Q: What does the Bethe-Salpeter equation (on r²SCAN's bands) give for Sr2ZnWO6 [C2/m]?
A: The S$_{1}$ exciton binding energy (BSE) is 0.998 eV, the first bright exciton energy above S$_{1}$ is 148 meV, the first bright exciton's total oscillator strength is 0.15 per nm³, the oscillator strength of the first bright exciton along its strongest polarization direction is 0.5 per nm³ and the E(S$_{1}$) − E(T$_{1}$) is 352.0 meV.